Computed values

Cs2PbBrCl2I (space group Imm2)
functional: DFT (r2SCAN)
calculated bandgap energy: 2.71 eV

PdNi2AgCu2 (space group Cmmm)
functional: DFT (PBEsol)
remark: without LO-TO splitting
highest-frequency Γ mode without LO–TO splitting: 302 cm-1

DyCu3Ga2 (space group P6/mmm)
functional: hybrid DFT (HSE06)
density of states within about 0.2 eV of the Fermi energy: 0.882 states/eV per atom
spin polarization near the Fermi level: -62.23 %
largest local magnetic moment (spin contribution): 4.562 μ_B

InBNP (space group R3m)
functional: hybrid DFT (HSE06)
enthalpy of formation: -0.21 eV/atom

MnGaGe (space group P4/nmm), -2.4% strain applied along the [100] axis
functional: BEEF-vdW
remark: doubtful
strain energy per atom: 2.896 meV per atom
uniaxial stress (+ tensile, − compressive): -2.277 GPa

YTi2N3 (space group P-3m1)
functional: PBEsol+DMFT
largest long-lived d-shell local moment in the paramagnetic state: 0.088 μ_B
largest instantaneous d-shell magnetic moment: 1.395 μ_B
quasiparticle mass renormalisation: 1.158

Ta5NbN6 (space group Imm2)
functional: PET-MAD-S 1.6 (machine-learned potential)
lowest ω_opt(Γ) (< 0 if imaginary): 150.8 cm-1

ordered Sn0.375Si0.625 (space group R3m)
functional: LAK
remark: doubtful: it includes the strain energy of another functional's geometry
enthalpy of formation: 0.27 eV/atom

Cr2Ir (space group Cmcm), +1.12% [100]/[010] shear strain
functional: PET-OMat-S (machine-learned potential)
remark: without LO-TO splitting
highest-frequency Γ mode without LO–TO splitting: 266 cm-1

TaMo (space group Amm2)
functional: DFT (r2SCAN)
atomic volume: 16.7 Å3/atom

ordered ZnSe0.125Te0.875 (space group P3m1)
functional: DFT (PBEsol)
stiffness matrix element C33: 102.0 GPa
stiffness matrix element C44: 19.73 GPa
ν_VRH: 0.298
polycrystalline longitudinal sound velocity: 3.820 km s⁻¹
polycrystalline transverse sound velocity: 2.048 km s⁻¹
θD^el: 226.3 K

NiAuIn4 (space group P4/mmm)
functional: hybrid DFT (HSE06)
B0: 81 GPa

SrPbSn2O6 (space group R3)
functional: DFT (r2SCAN)
remark: doubtful: the cell and its end members may not have kept one structure
alloy formation enthalpy from the R-3 parent compounds PbSnO3 and SrSnO3: 16.38 meV per atom

ordered MgSe0.5Te0.5 (space group R3m)
functional: DFT (PBEsol)
enthalpy of formation: -1.00 eV/atom

Sr2Rh3Zn (space group R-3m)
functional: DFT (r2SCAN)
density of states within about 0.4 eV of the Fermi energy: 0.812 states/eV per atom

ordered ZrS1.5Te0.5 (space group P3m1)
functional: BEEF-vdW
enthalpy of formation: -1.43 eV/atom